{"compound": "BaCaP₂S₆", "space_group": "P2₁, #4", "method": "PBE", "V/N [Å³/atom]": 24.9}
{"compound": "hexagonal CsMgCl3", "space_group": "P63/mmc", "method": "r2SCAN", "E_f [eV atom⁻¹]": -2.28}